| compound | space group | case | theory | remark | result |
|---|---|---|---|---|---|
| am-Ga₂O₃ | - | Ga atom (neighbours O at 1.85, 1.86 and 1.94 Å; H at 1.49 Å; nearest metal Ga at 2.91 Å; 1.49 Å from the defect) at interstitial H (charge -1; as H on metal; nearest metals Ga at 1.5 Å, Ga at 2.5 Å, Ga at 2.8 Å, Ga at 3.2 Å and Ga at 3.4 Å) | r2SCAN ΔSCF | not checked against measurements; a learned potential made the glass; usually not the lowest form at this charge; without the cell's charged background, about 0.2 eV higher per unit of positive charge | core-level Ga 2p binding-energy shift (relative to its element's mean in the defect-free film) -0.45 eV |
| zinc-blende GaP | F-43m | vacancy of P next to interstitial H, charge +2, atom: Ga with 3 P at 2.29 to 2.30 Å, 2.8 Å from the defect | r2SCAN ΔSCF | such values missed their lab check, which had only other elements; one k-point can split like atoms by about 0.3 eV | core-level Ga 2p binding-energy shift (relative to the perfect crystal) 1.16 eV; initial-state part of the Ga 2p shift (relative to the perfect crystal) 1.20 eV; final-state (screening) part of the Ga 2p shift (relative to the perfect crystal) -0.04 eV |
| amorphous In-Ga-Zn oxide (In:Ga:Zn = 1:3:2) | - | Ga atom (neighbours O at 1.82, 1.84, 1.84 and 1.86 Å; nearest metal Ga at 2.94 Å), defect-free, quenched sample 8 | HSE06 ΔSCF on r2SCAN geometries | not checked against measurements; a learned potential made the glass | core-level Ga 2p binding-energy shift (relative to its element's mean in the defect-free film) -0.28 eV |
| Ga-Zn-O in the amorphous phase (Ga:Zn at. ratio 1:2) | - | metal atom (of those within 4 Å) whose 1s level changes most at an O vacancy (charge +2) | r2SCAN ΔSCF | not checked against measurements; a learned potential made the glass; without the cell's charged background, about 0.2 eV higher per unit of positive charge; some sites include a lasting rearrangement of the glass | core-level Ga 2p binding-energy shift (relative to its element's mean in the defect-free film, mean over 6 sites where that is Ga) 0.40 eV; core-level Ga 2p binding-energy shift (relative to its element's mean in the defect-free film, lowest of 6 sites where that is Ga) -0.33 eV; core-level Ga 2p binding-energy shift (relative to its element's mean in the defect-free film, highest of 6 sites where that is Ga) 0.95 eV; core-level Ga 2p binding-energy shift (relative to its element's mean in the defect-free film, mean over the 3 sites where it's bonded to 3 O) 0.77 eV; core-level Ga 2p binding-energy shift (relative to its element's mean in the defect-free film, mean over the 3 sites where it's bonded to 4 O) 0.02 eV |
| wurtzite GaN | P63mc | In on Ga's site next to a vacancy of N, charge +3, atom: Ga with 3 N at 1.87 to 1.88 Å, 2.3 Å from the defect | PBEsol ΔSCF on r2SCAN geometries | such values missed their lab check, which had only other elements | core-level Ga 2p binding-energy shift (relative to the perfect crystal) 1.87 eV |
| all-amorphous SiO₂-on-InGaZnO₄ stack | - | Ga atom (bonded to 4 O at 1.80 to 1.88 Å; bonded to the added O; 2.9 Å into the amorphous InGaZnO4 from the interface) at interstitial O (charge 0; 1.7 Å into the amorphous InGaZnO4 from the interface) in a stack | HSE06 ΔSCF | atoms' shifts narrowly missed their lab check; one small model of the interface | core-level Ga 2p binding-energy shift (relative to the mean line inside the amorphous InGaZnO4 without the defect) -0.07 eV |
| a-In–Ga–Zn–O with cation ratio In:Ga:Zn = 2:1:1 | - | Ga atom (with a share of the trapped electrons; neighbours O at 1.94, 2.04 and 2.04 Å; H at 1.73 Å; nearest metal In at 2.66 Å; 1.53 Å from the defect) at an O vacancy holding one H (charge -1; as H on metal; the missing O was bonded to 1 In, 1 Ga and 1 Zn; nearest metals Ga at 1.5 Å, In at 1.9 Å, Zn at 2.4 Å, Ga at 3.4 Å and Ga at 3.6 Å) | LAK ΔSCF on r2SCAN geometries | not checked against measurements; a learned potential made the glass; it may ionize in a larger cell; metals trap two of the electrons, and in HSE06 such forms are almost never as stable as charge +1; without the cell's charged background, about 0.2 eV higher per unit of positive charge | core-level Ga 2p binding-energy shift (relative to its element's mean in the defect-free film) -0.47 eV |
| Ga-Zn-O in the amorphous phase (Ga:Zn at. ratio 2:1) | - | Ga atom (neighbours O at 1.87, 1.88, 1.99 and 2.00 Å; H at 1.63 Å; nearest metal Ga at 2.89 Å; 1.63 Å from the defect) at an O vacancy holding one H (charge -1; as H on metal; the missing O was bonded to 2 Ga and 1 Zn; nearest metals Zn at 1.8 Å, Ga at 1.8 Å, Ga at 2.4 Å, Ga at 3.0 Å and Ga at 3.2 Å) | HSE06 ΔSCF on r2SCAN geometries | not checked against measurements; a learned potential made the glass; it may ionize in a larger cell; metals trap two of the electrons; without the cell's charged background, about 0.2 eV higher per unit of positive charge | core-level Ga 2p binding-energy shift (relative to its element's mean in the defect-free film) -0.18 eV |
| Ga-Zn-O in the amorphous phase (Ga:Zn at. ratio 1:1) | - | Ga atom (neighbours O at 1.79, 1.83, 1.89 and 1.99 Å; nearest metal Zn at 2.76 Å; 2.69 Å from the defect) at an O vacancy (charge +2; the missing O was bonded to 2 Ga and 1 Zn; nearest metals Ga at 1.8 Å, Zn at 2.5 Å, Ga at 2.6 Å, Ga at 2.7 Å and Ga at 3.4 Å) | r2SCAN ΔSCF | not checked against measurements; a learned potential made the glass; includes a lasting rearrangement of the glass; without the cell's charged background, about 0.2 eV higher per unit of positive charge | core-level Ga 2p binding-energy shift (relative to its element's mean in the defect-free film) 0.97 eV |
| In-Ga-O in the amorphous phase (In:Ga at. ratio 1:2) | - | Ga atom (neighbours O at 1.84, 1.90 and 1.94 Å; H at 1.53 Å; nearest metal Ga at 3.02 Å; 1.53 Å from the defect) at an O vacancy holding one H (charge -1; as H on metal; the missing O was bonded to 3 Ga; nearest metals Ga at 1.6 Å, In at 2.2 Å, Ga at 2.3 Å, Ga at 2.9 Å and Ga at 3.4 Å) | LAK ΔSCF on r2SCAN geometries | not checked against measurements; a learned potential made the glass; metals trap two of the electrons, and in HSE06 such forms are almost never as stable as charge +1; without the cell's charged background, about 0.2 eV higher per unit of positive charge | core-level Ga 2p binding-energy shift (relative to its element's mean in the defect-free film) -0.35 eV |
| Ga-Zn-O in the amorphous phase (Ga:Zn at. ratio 5:1) | - | Ga atom (neighbours O at 1.82, 1.86, 1.90 and 1.94 Å; nearest metal Ga at 2.94 Å; 2.2 Å from the defect) at an O vacancy (charge +2; the missing O was bonded to 3 Ga; nearest metals Ga at 2.2 Å, Ga at 2.3 Å, Ga at 2.4 Å, Ga at 2.9 Å and Ga at 3.3 Å) | HSE06 ΔSCF on r2SCAN geometries | not checked against measurements; a learned potential made the glass; without the cell's charged background, about 0.2 eV higher per unit of positive charge | core-level Ga 2p binding-energy shift (relative to its element's mean in the defect-free film) 0.57 eV |
| c-In₂O₃ | - | Hf incorporated on the In sublattice paired with Ga incorporated on the In sublattice, charge +1, on the In site with 6 O at 2.18 Å and the In site with 6 O at 2.13 to 2.23 Å, atom: Ga with 6 O at 2.03 to 2.13 Å, part of the defect | HSE06 ΔSCF on r2SCAN geometries | such values missed their lab check, which had only other elements | core-level Ga 2p binding-energy shift (relative to Ga on In's site at charge 0) 0.35 eV |
| a-InGaZnO₄ model prepared by cooling at 3 K/ps | - | Ga atom (with a share of the trapped electrons; neighbours O at 1.86, 1.87 and 1.91 Å; nearest metal In at 2.64 Å; 2.58 Å from the defect) at an O vacancy holding one H (charge -1; as H on metal; the missing O was bonded to 1 In, 1 Ga and 1 Zn; nearest metals Zn at 1.7 Å, In at 2.0 Å, Ga at 2.6 Å, Ga at 3.4 Å and Ga at 3.6 Å) | r2SCAN ΔSCF | not checked against measurements; a learned potential made the glass; metals trap two of the electrons, and in HSE06 such forms are almost never as stable as charge +1; without the cell's charged background, about 0.2 eV higher per unit of positive charge | core-level Ga 2p binding-energy shift (relative to its element's mean in the defect-free film) -0.37 eV |
| a-In–Ga–Zn–O with cation ratio In:Ga:Zn = 3:1:1 | - | random atom, defect-free | r2SCAN ΔSCF | not checked against measurements; a learned potential made the glass | core-level Ga 2p binding-energy shift (relative to its element's mean in the defect-free film, mean over 16 sites) -0.03 eV; core-level Ga 2p binding-energy shift (relative to its element's mean in the defect-free film, lowest of 16 sites) -0.36 eV; core-level Ga 2p binding-energy shift (relative to its element's mean in the defect-free film, highest of 16 sites) 0.49 eV; scatter (1σ) of the core-level Ga 2p binding-energy shift (over 16 sites) 0.23 eV; core-level Ga 2p binding-energy shift (relative to its element's mean in the defect-free film, mean over the 10 sites where it's bonded to 4 O) 0.01 eV; core-level Ga 2p binding-energy shift (relative to its element's mean in the defect-free film, mean over the 6 sites where it's bonded to 5 O) -0.08 eV |
| fully strained Al₀.₂₅Ga₀.₇₅N on (0001) GaN | - | Ga atom (bonded to 1 H at 1.83 Å and 4 N at 1.97 to 2.03 Å; bonded to the added H; 6.1 Å into the GaN from the interface at the Ga face (0001) of GaN) at interstitial H (charge -1; 5.5 Å into the GaN from the interface at the Ga face (0001) of GaN) in a stack | r2SCAN ΔSCF on HSE06 geometries | atoms' shifts narrowly missed their lab check; one small model of the interface; the alloy is an ordered stand-in | core-level Ga 2p binding-energy shift (relative to the mean line inside the GaN without the defect) -0.70 eV |
| Al₂O₃-covered GaN(0001) | - | Ga atom (bonded to 1 O at 1.85 Å and 2 N at 1.90 to 1.91 Å; 2.3 Å from the defect's centre; 0.6 Å into the GaN from the interface at the Ga face (0001) of GaN) at an N vacancy with added F (charge +2; 1.3 Å into the GaN from the interface at the Ga face (0001) of GaN) in a stack | PBEsol ΔSCF on HSE06 geometries | atoms' shifts narrowly missed their lab check; one small model of the interface; the glass has partly ordered | core-level Ga 2p binding-energy shift (relative to the same atom without the defect) 1.43 eV; initial-state part of the Ga 2p shift (relative to the same atom without the defect) 1.38 eV; final-state (screening) part of the Ga 2p shift (relative to the same atom without the defect) 0.05 eV |